First-principles data

TASK on r²SCAN geometries run on InSb (F-43m) with Cd on 3.12% of the In sites (4.5×10²⁰ cm⁻³), periodic array of neutral dopants, at the undoped r2SCAN+rVV10 lattice, no spin-orbit coupling (remark: the same calculation in HSE06 missed its lab check) finished: calculated ΔE_g (undoped host, same hole density, jellium background) = 0.003 eV, optical band gap widening (undoped host, same hole concentration, jellium background) = 0.410 eV, optical effective mass for the same hole doping modelled by a uniform neutralising background instead of dopants = 0.364 m₀, unscreened plasma energy E_p of the host crystal with the same hole density compensated by jellium instead of dopant ions = 1.31 eV
r2SCAN run on Zn2SnO4 (P4122) with In replacing 12.5% of the Zn atoms, i.e. 3.1×10²¹ In atoms per cm³, charge-neutral periodic doping, site bonded to 4 oxygen atoms, cell fixed to the undoped r2SCAN lattice, dopant site symmetry 2, no spin-orbit interaction (remark: the same calculation in HSE06 missed its lab check; another form is close in energy, and other methods may prefer it) finished: calculated band gap change of the undoped host at the same electron concentration in a jellium background = -0.042 eV, blue shift of the absorption edge of the undoped host at the same electron concentration in jellium = 1.892 eV, optical effective mass of the undoped host with the same number of electrons added in a jellium background = 0.585 m₀, unscreened plasma frequency of the undoped host with the same number of electrons in a jellium background = 2.70 eV
LAK on r²SCAN geometries run on tin-doped InSb (F-43m) with a dopant concentration of 4.5×10²⁰ atoms/cm³ (3.12% of the indium replaced), ordered doping with neutral centers, lattice parameters constrained to undoped r2SCAN+rVV10 values, excluding spin-orbit coupling (remark: the same calculation in HSE06 missed its lab check) finished: calculated band gap change of the undoped host at the same electron concentration in a jellium background = -0.005 eV
r²SCAN on r²SCAN+rVV10 geometries run on Sb-substituted 2H-WSe2 (P63/mmc, 1% of Se replaced, N_Sb = 3.2×10²⁰ cm⁻³), periodically doped bulk layered solid, neutral dopants, cell held at the pristine r2SCAN+rVV10 size and shape, no spin-orbit interaction (remark: the same calculation in HSE06 missed its lab check) finished: calculated ΔE_g (undoped host, same hole density, jellium background) = 0.005 eV
r²SCAN on r²SCAN+rVV10 geometries run on V-substituted 2H-WSe2 (P63/mmc, 4.17% of W replaced, N_V = 6.7×10²⁰ cm⁻³), periodically doped bulk layered solid, neutral dopants, cell held at the pristine r2SCAN+rVV10 size and shape, no spin-orbit interaction (remark: the same calculation in HSE06 missed its lab check) finished: calculated ΔE_g (undoped host, same hole density, jellium background) = 0.008 eV